* Mn3Ni [P-6m2]: DFT (PBEsol) density of states within about 0.4 eV of the Fermi level 1.428 states/eV per atom
* Mg2Cd2CoCu3 [P4/mmm], 2/2 SL: DFT-LDA (remark: doubtful) elastic constant C44 80.69 GPa, magnetocrystalline anisotropy (positive for an easy axis) 0.005 meV/atom, magnetocrystalline anisotropy per volume (positive for an easy axis) 0.062 MJ/m³, orbital moment of the most magnetic element 0.083 μB, Poisson's ratio (Hill average) 0.353, longitudinal speed of sound in a polycrystal 4.477 km/s
* Y4AlGaSn4 [Pmmm], 1 + 1 superlattice: HSE06 hybrid DFT theoretical band gap 0.00 eV
* FeCoC [P2/m], 1/1 SL: r2SCAN meta-GGA (remark: doubtful: it includes the strain energy of another functional's geometry) formation energy 0.22 eV per atom
* CuAu-ordered CuInS2 [P-4m2]: DFT-LDA elastic constant C44 37.52 GPa, Poisson's ratio (Hill average) 0.348, longitudinal speed of sound in a polycrystal 4.920 km/s, transverse speed of sound in a polycrystal 2.378 km/s, elastic Debye temperature 291.7 K [observed: CuInS2 (roquesite, I-42d): Debye temperature 273 K (extrapolated to 0 K)]
* MnPtS4 [C2/m]: rev-vdW-DF2 largest spin moment on one atom 2.761 μB
* LiNbO3-type zinc metagermanate [R3c]: r2SCAN meta-GGA volume 9.5 Å³ per atom
* Mg4La6GaSn [Cmmm], 2/2 SL: DFT (PBEsol) volume 28.9 Å³ per atom
* lanthanum sulfide (La2S3) [P21/m]: HLE17 median energy of the optical transitions 5.208 eV
* LaYIr2As2 [Pmm2], 2/2 SL: PET-MAD-S 1.6 (machine-learned potential) shear modulus (Hill average) 25.17 GPa, Young's modulus (Hill average) 70.84 GPa, Poisson's ratio (Hill average) 0.407, longitudinal speed of sound in a polycrystal 4.016 km/s, transverse speed of sound in a polycrystal 1.589 km/s, elastic Debye temperature 193.8 K
* Hf2RuRh [P4/mmm], 2 + 2 superlattice: r2SCAN meta-GGA density of states within about 0.4 eV of the Fermi level 0.627 states/eV per atom
* Ti6ZnSn [P4/mmm], 1/1 SL: TPSS density of states within about 0.4 eV of the Fermi level 1.290 states/eV per atom